With r2SCAN on r2SCAN+rVV10 geometries, we obtain for a surface O atom (bonded to 2 Hf, and to Mo of the adsorbate; 0.2 Å above the adsorbate-free surface's top heavy atom) beside intact adsorbed MoO2Cl2 on clean (-111)-oriented monoclinic HfO2 surface (adsorbate coverage of 0.76 per nm²) an initial-state Bader charge of O (no core hole) of -1.14 e and a final-state Bader charge of O, including the core-hole charge of -0.74 e.
Calculations on a surface O atom (bonded to Si, and to Zr of the adsorbate; 0.3 Å below the adsorbate-free surface's top heavy atom) beside the adsorbed product of the step O-Zr(C5H5)(NMe2)2* + H → O-Zr(C5H5)(NMe2)* + HNMe2 (earlier: ZrCp(NMe2)3 binds at O-H and loses NMe2 as HNMe2) on (101) face of alpha-cristobalite SiO2 carrying 4.9 hydroxyls per square nanometre as single silanols (adsorbate coverage of 0.61 per nm²) with r2SCAN on r2SCAN+rVV10 geometries (remark: the product may have lower forms) yield an initial-state Bader charge of O (no core hole) of -1.50 e and a final-state Bader charge of O, including the core-hole charge of -0.85 e.
With r2SCAN, we obtain for the oxygen vacancy in α-Al2O3 (in the q = -2 charge state) (remark: leaves out electrons in basins with no nucleus) a q_Bader(O) for one atom 2.8 Å from the defect center of -1.68 e, a mean QTAIM charge q(O) of 3 atoms 2.9 Å from the centre of the defect of -1.68 e, a q_Bader(O) for one atom 3.0 Å from the defect center of -1.70 e, a q_Bader(O) for one atom 3.1 Å from the defect center of -1.70 e, a q_Bader(O) for one atom 3.9 Å from the defect center of -1.65 e and a q_Bader(Al) for one atom 4.4 Å from the defect center of 2.50 e.
With r2SCAN, we obtain for the oxygen–magnesium complex (O_i–Mg_Zn) in InGaZnO4 (P2/m) (row-ordered Ga/Zn, charge state +2) a q_Bader(O) for one atom 1.2 Å from the defect center of -0.17 e, a mean QTAIM charge q(O) of 2 atoms 1.3 Å from the centre of the defect of -0.71 e, a q_Bader(O) for one atom 2.3 Å from the defect center of -1.37 e, a q_Bader(O) for one atom 2.7 Å from the defect center of -1.37 e, a q_Bader(O) for one atom 2.9 Å from the defect center of -1.36 e and a q_Bader(Ga) for one atom 3.0 Å from the defect center of 1.93 e.